compound	space group	theory	incompressibility [GPa]
Al4Co4Ni4CuAg3	Immm, orthorhombic	MACE-MPA-0 (machine-learned potential)	154